Calculated properties

* MoSn2 (I4/mcm), point defect Ge(Sn), substitution level 1/16: r2SCAN DOS within ~0.4 eV of EF 0.438 states/eV per atom
* rocksalt InTe, point defect As(In), substitution level 1/27: r2SCAN+SOC DOS within ~0.4 eV of EF 0.455 states/eV per atom
* VPd9Zn2 (P4/mmm), neutral point defect v(V), supercell size: 48 atoms: PBEsol DOS within ~0.4 eV of EF 0.925 states/eV per atom
* La2BiO2 (I4/mmm), point defect Mg(Bi), 20% Mg doping: PBEsol DOS within ~0.4 eV of EF 0.222 states/eV per atom